1. hydroxylated α-cristobalite SiO2(101) (single silanols, 4.9 OH/nm²), reaction O-Si(SiCl3)Cl2* + iPrOH → O-Si(SiCl3)Cl(OiPr)* + HCl (co-reactant's ligand exchange; following O-H* + Si2Cl6 → O-Si(SiCl3)Cl2* + HCl; the grafted Si is bonded to one O of the surface; SiCl3 = trichlorosilyl), calculated in a cell of 1.63 square nanometers: transition-state theory on HSE06-D3(BJ)//r2SCAN+rVV10 (remark: r2SCAN+rVV10 missed its lab check on barriers; a higher saddle may lie on the way) base-10 log of the elementary-step rate constant, in s⁻¹, from the adsorbed initial state at 300 °C 5.8, base-10 log of the elementary-step rate constant, in s⁻¹, from the adsorbed initial state at 400 °C 6.6
2. slab of Ge(111) whose top-layer atoms are each capped with one H, etch step (*Ge)3Ge(OH) + H2O(g) + H2O(g) → (*Ge)2Ge(OH)2 + *GeH + H2O(g) (H2O breaking the Ge-Ge back bond, with a second H2O as the proton's relay), computational cell spanning 1.25 nm² in the surface plane: transition-state theory on RPBE//r2SCAN+rVV10 (remark: r2SCAN+rVV10 missed its lab check on barriers) log base 10 of the per-second reaction rate constant of the adsorbed species at 25 °C -38.1
3. Si(100)-(2×1):H (one H per dimer atom), reaction Si-H* + SiH2(NMe2)2 → Si-SiH2(NMe2)* + HNMe2 (ligand exchange on a hydrogen-ended surface), calculated in a cell of 1.18 square nanometers: transition-state theory on rev-vdW-DF2//r2SCAN+rVV10 (remark: not checked against measurements; a higher saddle may lie on the way) base-10 log of the elementary-step rate constant, in s⁻¹, from the adsorbed initial state at 100 °C -1.9, base-10 log of the elementary-step rate constant, in s⁻¹, from the adsorbed initial state at 200 °C 1.1, base-10 log of the elementary-step rate constant, in s⁻¹, from the adsorbed initial state at 300 °C 3.0, base-10 log of the elementary-step rate constant, in s⁻¹, from the adsorbed initial state at 400 °C 4.4
4. β-Si3N4(0001) slab with 6.0 NH2 and 6.0 NH surface sites per nm², reaction N-H* + GeF4 → N-GeF3* + HF (first ligand exchange), calculated in a cell of 1.50 square nanometers: transition-state theory on HSE06-D3(BJ)//r2SCAN+rVV10 (remark: r2SCAN+rVV10 missed its lab check on barriers) base-10 log of the elementary-step rate constant, in s⁻¹, from the adsorbed initial state at 100 °C 1.9, base-10 log of the elementary-step rate constant, in s⁻¹, from the adsorbed initial state at 200 °C 4.3, base-10 log of the elementary-step rate constant, in s⁻¹, from the adsorbed initial state at 300 °C 5.8, base-10 log of the elementary-step rate constant, in s⁻¹, from the adsorbed initial state at 400 °C 6.9